[r2SCAN] AlRh₆Mn₅ (Cmmm): shear modulus = 85 GPa, Young's modulus = 220 GPa
[r2SCAN] Mn2Co3Al (P-3m1): shear modulus = 124 GPa, Young's modulus = 307 GPa
[r2SCAN] Sc6Ni16Ge7 (Fm-3m): shear modulus = 76 GPa, Young's modulus = 198 GPa
[r2SCAN+rVV10] PbBa₃Te₄ (Pmmm): shear modulus = 19 GPa, Young's modulus = 48 GPa
[r2SCAN] Hf₅Ge₃ (I4/mcm): shear modulus = 81 GPa, Young's modulus = 204 GPa
[r2SCAN] Al₃Hf₃C (Fd3̄m): shear modulus = 90 GPa, Young's modulus = 224 GPa
[r2SCAN] AlCuY (P6̄2m): shear modulus = 45 GPa, Young's modulus = 116 GPa
[PBEsol] Ni2TiIn (Fm-3m): shear modulus = 51 GPa, Young's modulus = 138 GPa
[r2SCAN+U] Li5Ni3Ti2O10 (P-1): shear modulus = 84 GPa, Young's modulus = 210 GPa
[r2SCAN] Sr₂LiGe₂ (P4/mbm): shear modulus = 20 GPa, Young's modulus = 50 GPa
[r2SCAN+rVV10] Sr2Ca2NF5 (Immm): shear modulus = 35 GPa, Young's modulus = 90 GPa
[r2SCAN+rVV10] Ba2CaMoO6 (Fm-3m): shear modulus = 72 GPa, Young's modulus = 181 GPa
[r2SCAN] Ni₂CaGe₃ (I4/mmm): shear modulus = 51 GPa, Young's modulus = 130 GPa
[r2SCAN] PdPt7 (Fm-3m): shear modulus = 60 GPa, Young's modulus = 166 GPa
[r2SCAN+rVV10] SnAu₂F₈ (P1̄): shear modulus = 15 GPa, Young's modulus = 39 GPa
[r2SCAN+rVV10] ZnCu₂SiTeS₃ (P1): shear modulus = 34 GPa, Young's modulus = 90 GPa